First-principles data

With r2SCAN-D4/SMD//B3LYP-D4, we obtain for the aqueous cleavage of the Si-Ge bond of Si(GeH3)F2-GeH3 (a cluster model of SiGe) by HF2⁻ (3 further explicit waters, etchant at 1 mol/L, associative path) (remark: this method missed its lab check) a Gibbs energy of the fourth transition state relative to the separated reactants (H transfer, 25 °C) of -6.2 kJ/mol and a Gibbs energy of the product complex relative to the separated reactants (25 °C) of -116.4 kJ/mol.
Calculations on ethylenediamine-promoted aqueous Si-Si hydrolysis in Si(SiH₃)F₂-SiH₃ (Si cluster model) (3 further explicit waters, etchant at 1 mol/L, associative path) with ωB97M-V/SMD//B3LYP-D4 (remark: this method missed its lab check) yield a Gibbs energy of the fourth transition state relative to the separated reactants (H transfer, 25 °C) of -7.4 kJ/mol and a Gibbs energy of the product complex relative to the separated reactants (25 °C) of -148.3 kJ/mol.
With ωB97M-V/SMD//B3LYP-D4, we obtain for the breaking of the Ti-O bond in a cluster model of TiO₂, Ti(OH)₃-OTi(OH)₃, on reaction with H₃PO₄ in the aqueous phase (3 further explicit waters, etchant at 1 mol/L, a path on which the metal first binds the new group) (remark: this method missed its lab check; in ωB97M-V/SMD it lies below a neighboring minimum, so is no barrier from that side; includes the metal's uptake of water; the metal may hold too few waters; forms with a further bridge, which can be much lower, were left out) a Gibbs energy of the fourth transition state relative to the separated reactants (Ti-O breaks, 25 °C) of 10.3 kJ/mol.
With r2SCAN-D4/SMD//B3LYP-D4, we obtain for the cleavage of the Ge–O bond by aqueous F⁻ in the GeF₃-OGe(OH)₃ cluster model of GeO₂ (3 further explicit waters, etchant at 1 mol/L, associative path) (remark: this method missed its lab check) a Gibbs energy of the fourth transition state relative to the separated reactants (Ge-O breaks, 25 °C) of -62.6 kJ/mol and a Gibbs energy of the product complex relative to the separated reactants (25 °C) of -91.6 kJ/mol.
Calculations on the aqueous cleavage of the Si-O bond of SiF3-OGe(OH)3 (a cluster model of SiGe's oxide) by OH⁻ (3 further explicit waters, etchant at 1 mol/L, associative path) with PBE0-D3(BJ)/SMD//B3LYP-D4 (remark: this method missed its lab check; the vibrations don't confirm a saddle) yield a Gibbs energy of the fourth transition state relative to the separated reactants (Si-O breaks, 25 °C) of -9.5 kJ/mol.
With LC-ωPBE-D3(BJ)/SMD//B3LYP-D4, we obtain for the aqueous cleavage of the Si-N bond of Si(NH2)2(OH)-NHSiH3 (a cluster model of silicon nitride) by water (helped by acetic acid) (3 further explicit waters, etchant at 1 mol/L, associative path) (remark: this method missed its lab check) a Gibbs energy of the fourth transition state relative to the separated reactants (Si-O forms, 25 °C) of -9.4 kJ/mol, a Gibbs energy of the fourth intermediate relative to the separated reactants (adduct, 25 °C) of -16.7 kJ/mol, a Gibbs energy of the fifth intermediate relative to the separated reactants (adduct, 25 °C) of -20.9 kJ/mol, a Gibbs energy of the sixth transition state relative to the separated reactants (2 H transfers, 25 °C) of -6.6 kJ/mol, a Gibbs energy of the sixth intermediate relative to the separated reactants (adduct, 25 °C) of -52.4 kJ/mol and a Gibbs energy of the seventh transition state relative to the separated reactants (Si-N breaks, 25 °C) of -29.2 kJ/mol.
Calculations on the aqueous cleavage of the Si-O bond of SiF3-OAs(OH)2 (a cluster model of arsenic-doped oxide) by acid hydrolysis with H3O⁺ (3 further explicit waters, etchant at 1 mol/L, associative path) with ωB97M-V/C-PCM//B3LYP-D4 (remark: this method missed its lab check; probably too high, as the hydronium must stay beside the bond) yield a Gibbs energy of the fourth transition state relative to the separated reactants (Si-O breaks, 25 °C) of 72.7 kJ/mol and a Gibbs energy of the product complex relative to the separated reactants (25 °C) of 46.5 kJ/mol.
Calculations on the aqueous etch step in which water breaks the Si-O bond of the Ga-silicate cluster Si(OH)₃-OGa(OH)₂(H₂O) with the aid of H₃PO₄ (3 further explicit waters, etchant at 1 mol/L, associative path) with ωB97M-V/SMD//B3LYP-D4 (remark: this method missed its lab check; includes the metal's uptake of water; the metal may hold too few waters; forms with a further bridge, which can be much lower, were left out) yield a Gibbs energy of the fourth transition state relative to the separated reactants (Si-O breaks, 25 °C) of 52.4 kJ/mol and a Gibbs energy of the product complex relative to the separated reactants (25 °C) of 0.0 kJ/mol.
With PBE0-D3(BJ)/SMD//B3LYP-D4, we obtain for the aqueous cleavage of the Si-N bond of Si(NH2)3-NHBH2 (a cluster model of SiBN) by HF with H3O⁺ (3 further explicit waters, etchant at 1 mol/L, its parts already together, associative path) (remark: this method missed its lab check) a Gibbs energy of the fourth transition state relative to the separated reactants (Si-F forms, 25 °C) of -74.0 kJ/mol, a Gibbs energy of the fourth intermediate relative to the separated reactants (adduct, 25 °C) of -160.0 kJ/mol, a Gibbs energy of the fifth transition state relative to the separated reactants (Si-N breaks and 2 H transfers, 25 °C) of -44.8 kJ/mol and a Gibbs energy of the product complex relative to the separated reactants (25 °C) of -159.9 kJ/mol.
With ωB97M-V/SMD//B3LYP-D4, we obtain for Si–Si bond rupture in aqueous medium with HF₂⁻ as the etching species (silicon represented by the cluster Si(OH)F₂–SiH₃) (3 further explicit waters, etchant at 1 mol/L, associative path) (remark: this method missed its lab check; in ωB97M-V/SMD it lies below a neighboring minimum, so is no barrier from that side) a Gibbs energy of the fourth transition state relative to the separated reactants (H transfer, 25 °C) of 28.0 kJ/mol and a Gibbs energy of the fifth transition state relative to the separated reactants (2 H transfers, 25 °C) of 24.6 kJ/mol.
With LC-ωPBE-D3(BJ)/SMD//B3LYP-D4, we obtain for the cleavage of the Ge–Ge bond in GeF₃-GeH₃ (Ge cluster model) by F⁻ in aqueous solution (3 further explicit waters, etchant at 1 mol/L, associative path) (remark: this method missed its lab check; in ωB97M-V/SMD it lies below a neighboring minimum, so is no barrier from that side) a Gibbs energy of the fourth transition state relative to the separated reactants (2 H transfers, 25 °C) of 132.1 kJ/mol.
Calculations on the breaking of the Si-N bond by F⁻(aq) in silicon nitride modeled as the cluster Si(OH)₃-NH₂ (2 further explicit waters, etchant at 1 mol/L, associative path) with r2SCAN-D4/SMD//B3LYP-D4 (remark: this method missed its lab check) yield a Gibbs energy of the fourth transition state relative to the separated reactants (Si-N breaks, 25 °C) of 3.2 kJ/mol and a Gibbs energy of the product complex relative to the separated reactants (25 °C) of -30.4 kJ/mol.